Compound  Symmetry  Theory  Result  experimental value
vacancy-ordered double perovskite Br6Cs2Pd  -  r2SCAN  volume 35 Å³/atom  -
N2PbRu  No. 160  rev-vdW-DF2  lowest optical phonon at the zone centre (negative if imaginary) 46.24 cm⁻¹  -
ilmenite NiO3Ti  -  PBE+U  largest spin moment on one atom 1.743 μB  ordered moment = 2.2 μB (trigonal, for Ni, 4.2 K)
Li2HgPb  P63/mmc  PET-OMat-S (machine-learned potential)  formation energy -0.2 eV/atom  -